formula & space group & case & functional & remark & result \\
\hline
Mg3TeO6 & R3 & - & r2SCAN & - & magnetic moment per atom 0.00 Bohr magnetons per atom \\
V2GeAs3 & Cm & - & r2SCAN & - & largest local moment 0.80 μB; μ_0M_s 0.00 T; Fermi-level spin polarization magnitude 0.00 %; energetic preference for ferromagnetism over the lowest-lying alternative ordering -8 meV per magnetic atom \\
NaAlTe2 & R3 & - & G0W0 with spin-orbit coupling & - & calculated energy gap 3.54 eV \\
BaHfSe3 & Pnma & - & r2SCAN & - & magnetic moment per atom 0.00 Bohr magnetons per atom \\
Li2H4SeO6 & C2/m & - & HSE06 & - & calculated energy gap 4.83 eV \\
GeSi3O & P3 & - & r2SCAN & - & cell volume per atom 18.5 Å³/atom \\
PtRhO2(10-12) surface & P63/mmc & slab: large & r2SCAN & - & E_ads of H2O (r2SCAN) -1.06 eV; E_ads of NH3 (r2SCAN) -1.67 eV; r2SCAN adsorption energy difference (H2O minus NH3) 0.61 eV \\
CsY10O10 & I4/mmm & - & r²SCAN+rVV10 & - & surface energy of the most stable facet and termination 0.15 J/m²; electron work function for the energetically most favorable surface orientation and termination 1.93 eV \\
CsIr4Ga2Si2 & P4/mmm & - & r2SCAN & - & bulk modulus B 67 GPa \\
ordered Ba0.75Sr0.25Te & Pm-3m & - & HSE06+D3 & - & formation energy -2.05 eV atom⁻¹ \\
LiLu2CuSe4 & Pm & carriers: holes & HSE06 & - & mh* in the lightest direction (HSE06) 0.43 m_0; HSE06 hole effective mass along the heaviest direction 0.96 m_0; assured HSE06 hole DOS effective mass 0.55 m_0; valence-band Nv*K* at the HSE06 level 0.9; assured hole Fermi surface complexity factor (HSE06) 0.9; HSE06 minimum direct VB1–VB2 splitting near the VBM 0.05 eV \\
Mn12P23S & P1 & - & r2SCAN & - & volumetric mass density 4.75 g/cc; atomization energy per atom 3.72 eV atom⁻¹; DOS at the Fermi level 0.154 per eV per atom \\
Li6InSn8Br24(111) surface & C2 & - & r2SCAN & perhaps lowered by a distortion & specific surface energy 0.10 J/m² \\
CuMg(OH)3 & P212121 & - & r²SCAN+U+rVV10 & - & cell volume per atom 8.6 Å³/atom \\
Ti19V4O48 & C2/m & - & r²SCAN+U & - & formation energy -3.07 eV atom⁻¹ \\
KBa4LaIn4O12 & Cmmm & - & HSE06 & - & magnetic moment per atom 0.00 Bohr magnetons per atom \\
MnFeGe & Pnma & - & r2SCAN & - & bulk modulus B 139 GPa \\
MoSiO2(PO4) & P21/c & - & r²SCAN+U+rVV10 & - & modulus of rigidity 59 GPa; tensile modulus 148 GPa \\
W32Mo2N35 & Cmmm & - & r2SCAN & - & formation energy -0.46 eV atom⁻¹ \\
Ta6NiOs & Pm-3 & - & r2SCAN & - & modulus of rigidity 113 GPa; tensile modulus 292 GPa \\
Sc3Ta2Pb2B8 & Pmmm & - & r2SCAN & - & modulus of rigidity 83 GPa; tensile modulus 205 GPa \\
CuAlSn2P4 & I-4 & - & r2SCAN & - & magnetic moment per atom 0.00 Bohr magnetons per atom \\
Y2C3 & I-43d & - & r2SCAN & - & formation energy -0.39 eV atom⁻¹ \\
Cd2Pb3Bi(118) surface & I41/amd & - & r2SCAN & - & E_vac − EF 3.95 eV \\
WTe2 & R3m & elements: metals & r²SCAN+rVV10 & - & minimum anti-site pair energy 6.24 eV \\
BaV4O10 & C2/m & - & r2SCAN & - & volumetric mass density 4.27 g/cc; signed distance to the hull of all other phases (positive above) 23 meV atom⁻¹; atomization energy per atom 6.02 eV atom⁻¹ \\
Al2WO6 & P42/mnm & - & HSEsol & - & cell volume per atom 9.4 Å³/atom \\
RbTlBi2Se4 & R-3m & - & G0W0 from r²SCAN (with r²SCAN's spin-orbit coupling added) & - & calculated Eg^dir (G0W0+SOC) 0.68 eV; calculated offset of the smallest direct gap above the band gap in G0W0 with SOC 0.00 eV \\
Sm9Fe8Ge12O48 & C2 & - & r2SCAN & - & cell volume per atom 12.5 Å³/atom \\
Mg7Pt9 & P4/mmm & - & r2SCAN & - & magnetic moment per atom 0.00 Bohr magnetons per atom \\
Li3Ta8Ir8Al3Sn5(201) surface & Cm & - & r2SCAN & may be polar & specific surface energy 2.26 J/m² \\
FrAl2SbTe2 & P-4m2 & - & r²SCAN+D4 & - & magnetic moment per atom 0.00 Bohr magnetons per atom \\